DFT results

[r²SCAN] Zr6CsSe8 (space group Pmm2): density = 5.76 g/cm³, cohesive energy = 5.18 eV/atom, states at Fermi level = 0.477 per eV per atom
[the study of doping limits (r2SCAN+rVV10, against HSE06's band edges)] MoO3-II (space group P21/m): n-type doping limit below the conduction-band bottom = -0.32 eV, p-type doping limit above the valence-band top = 1.45 eV
[HSE] Na8Si7O18 (space group R-3m): calculated least direct gap = 6.65 eV
[r2SCAN+rVV10] PdPS (palladium phosphide sulfide) (space group Pbcn): net moment = 0.00 μB per atom
[HSE06 with spin-orbit coupling] BiIn2P (space group I-42d): calculated band gap = 0.06 eV
[r²SCAN] V17S32 (space group C2/m): largest atomic moment = 1.73 μB, magnetisation = 0.28 T, lead of parallel spins over the best other order = 4 meV per magnetic atom
[HSE06, as a correction to r2SCAN+rVV10] LuCuO2 (space group R-3m), (01-12) surface, against: GaAs: ionisation energy by HSE06 = 5.49 eV, electron affinity by HSE06 = 1.64 eV
[r²SCAN] Zr11Pb2N10 (space group P-3m1): net moment = 0.00 μB per atom
[r²SCAN] Sc18CsAs12Te9 (space group P-62m): bulk modulus = 35 GPa
[r²SCAN] V2Sb (space group I4/mmm): energy of formation = -0.28 eV per atom
[r²SCAN] NaYb2Ta7C8 (space group P-3m1), no spin: volume = 13.5 Å³ per atom
[r²SCAN] HfZr2Al12C12 (space group P3m1): net moment = 0.00 μB per atom
[r²SCAN] Ni6GeSi2 (0001) surface (space group P-62m), no spin: surface energy = 1.84 J/m²
[r²SCAN] ReWVNb3B4 (space group Pm): volume = 11.7 Å³ per atom
[HSEsol] Ba4Ga2HfTeO12 (space group R-3m): calculated band gap = 3.01 eV
[r²SCAN] K2SbOF5 (space group P21/m): net moment = 0.00 μB per atom
[r2SCAN+rVV10] TlLaTe2 (space group R-3m): energy of formation = -1.32 eV per atom
[r2SCAN+rVV10] MoVAs22Te12Se24 (space group P1) (remark: the magnetic order is undecided): largest atomic moment = 2.06 μB, magnetisation = 0.04 T, lead of parallel spins over the best other order = 0.0 meV per magnetic atom
[r²SCAN] Cu2PdLa4Si3HCl (space group R3m): elongation of the equilibrium shape = 1, flatness of the equilibrium shape = 2.53, share of the equilibrium shape on its main form of face = 51 %, mean surface energy of the equilibrium shape = 0.77 J/m², formation energy of a 5 nm particle = -0.858 eV per atom, sphericity of the equilibrium shape = 0.80
[GGA-PBEsol] Pd2Zr3N2 (10-14) surface (space group R-3m): work function = 3.46 eV
[r²SCAN] Hf5O9F2 (space group P2_1): calculated least direct gap = 4.71 eV
[HSE] CdAg2SiO4 (space group Pmn2_1): calculated band gap = 1.85 eV
[derived from a search for surface states (r2SCAN)] ZnCdMg2Te4 (space group I-4) (remark: may differ on a face or cut of like energy): share of the crystal's semilocal gap that the face keeps = 99 %
[r2SCAN+rVV10] ScSbSe3 (space group P2_1/c): density = 4.92 g/cm³, cohesive energy = 4.10 eV/atom